Computed values

Q: What does hybrid DFT (HSE06) give for a neutral missing silver atom (5-fold site) in LaAg2Al2 (P4/nmm, No. 129) (40-atom cell)?
A: The mean density of states in a window of roughly ±0.4 eV centred on E_F is 0.481 states/eV per atom.